According to GGA-PBEsol, Sc2Al3Ga in R-3m, #166 has a density of 3.814 g/cm³, a mean nearest-neighbour (NN) spacing of 2.794 angstrom, a lattice constant a of 5.296 angstrom, a c-axis length of 12.94 angstrom, an average nearest-neighbor distance around Al (CN = 6) of 2.646 angstrom and an average nearest-neighbor distance around Ga (CN = 6) of 2.643 angstrom.
According to GGA-PBEsol, Sc5Al2InN8 in Cmm2 has a density of 4.888 g/cm³, a mean nearest-neighbour (NN) spacing of 2.157 angstrom, a lattice constant a of 6.221 angstrom, a b of 8.885 angstrom, a c-axis length of 6.214 angstrom and an average nearest-neighbor distance around Al (CN = 6) of 2.160 angstrom.
At the r²SCAN level, CsPbBr2Cl in P4/mmm, #123 shows a density of 4.430 g/cm³, a mean nearest-neighbour (NN) spacing of 3.144 angstrom, a lattice constant a of 5.955 angstrom, a c-axis length of 5.659 angstrom, an average nearest-neighbor distance around Cl (CN = 2) of 2.829 angstrom and an average nearest-neighbor distance around Br (CN = 2) of 2.978 angstrom.
According to GGA-PBEsol, GaB3SbP3 in R3m, #160 has a density of 4.380 g/cm³, a mean nearest-neighbour (NN) spacing of 2.085 angstrom, a lattice constant a of 7.000 angstrom, a c-axis length of 8.492 angstrom, an average nearest-neighbor distance around P (CN = 4) of 2.099 angstrom and an average nearest-neighbor distance around Sb (CN = 4) of 2.277 angstrom.
At the GGA-PBEsol level, Ni2Si in P-62m shows a density of 7.554 g/cm³, a mean nearest-neighbour (NN) spacing of 2.324 angstrom, a lattice constant a of 6.405 angstrom, a c-axis length of 2.700 angstrom and an average nearest-neighbor distance around Ni (CN = 4) of 2.355 angstrom. In experiments on Ni2Si (Pnma), the density is 7.21 g/cm³ (290 K).
At the r²SCAN level, Li8Se3SO16 in P1 shows a density of 2.752 g/cm³, a mean nearest-neighbour (NN) spacing of 1.692 angstrom, a lattice constant a of 5.086 angstrom, a b of 8.395 angstrom, a c-axis length of 8.618 angstrom and an average nearest-neighbor distance around S (CN = 4) of 1.482 angstrom.
At the GGA-PBE level, MgZnSi2O6 in R3, #146 shows a density of 4.343 g/cm³, a mean nearest-neighbour (NN) spacing of 1.838 angstrom, a lattice constant a of 4.805 angstrom, a c-axis length of 13.87 angstrom and an average nearest-neighbor distance around Si (CN = 6) of 1.819 angstrom.
At the GGA-PBE level, InAl2GaO6 in R3, #146 shows a density of 5.549 g/cm³, a mean nearest-neighbour (NN) spacing of 1.926 angstrom, a lattice constant a of 5.069 angstrom, a c-axis length of 13.49 angstrom, an average nearest-neighbor distance around Ga (CN = 6) of 2.038 angstrom and an average nearest-neighbor distance around Al (CN = 6) of 1.955 angstrom.
At the GGA-PBEsol level, In6As3Sb2P in P31m, #157 shows a density of 5.539 g/cm³, a mean nearest-neighbour (NN) spacing of 2.628 angstrom, a lattice constant a of 7.568 angstrom, a c-axis length of 7.181 angstrom, an average nearest-neighbor distance around Sb (CN = 4) of 2.795 angstrom and an average nearest-neighbor distance around P (CN = 4) of 2.543 angstrom.
At the GGA-PBEsol level, Rb3Na in Fm-3m, #225 shows a density of 1.654 g/cm³, a mean nearest-neighbour (NN) spacing of 4.499 angstrom, a lattice constant a of 10.39 angstrom, an average nearest-neighbor distance around Rb (CN = 8) of 4.499 angstrom and an average nearest-neighbor distance around Na (CN = 8) of 4.499 angstrom.
According to GGA-PBEsol, LiSrAl3P4 in P-43m has a density of 2.487 g/cm³, a mean nearest-neighbour (NN) spacing of 2.408 angstrom, a lattice constant a of 5.847 angstrom and an average nearest-neighbor distance around Al (CN = 4) of 2.465 angstrom.
According to GGA-PBE, GeHf5N8 in Pm has a density of 8.191 g/cm³, a mean nearest-neighbour (NN) spacing of 2.009 angstrom, a lattice constant a of 8.106 angstrom, a b of 3.504 angstrom, a c-axis length of 8.596 angstrom and a lattice parameter β (conventional cell) of 116.6 degrees.